First-principles data

Crystal	System	Theory	Remark	Initial-state In 1s binding-energy shift (relative to its element's mean in the defect-free film) [eV]	Initial-state In 1s binding-energy shift (relative to the same atom without the defect) [eV]
amorphous InGaZnO4 (cooled at 270 K/ps)	In atom (with a share of the trapped electrons; neighbours O at 2.13, 2.21, 2.25, 2.55 and 2.56 Å; nearest metal Ga at 2.62 Å; 2.05 Å from the defect) at an O vacancy holding one H (charge -1; as H on metal; the missing O was bonded to 1 In, 1 Ga and 2 Zn; nearest metals Zn at 1.8 Å, In at 2.0 Å, Ga at 2.2 Å, Zn at 2.3 Å and In at 3.4 Å)	r2SCAN meta-GGA	not checked against measurements; a learned potential made the glass; it may ionize in a larger cell; metals trap two of the electrons, and in HSE06 such forms are almost never as stable as charge +1; includes a lasting rearrangement of the glass; without the cell's charged background, about 0.2 eV higher per unit of positive charge; with the core hole its sign may differ	-0.17	-0.04